At the DFT (r2SCAN) level, cubic Ta₅Mo₃ (space group Im3̄m) shows a magnetization M of 0.00 μB/atom.
According to r²SCAN+rVV10, hexagonal ZrCoIn (space group P6̄2m) (remark: the magnetic order is undecided) has a magnetization M of 0.11 μB/atom.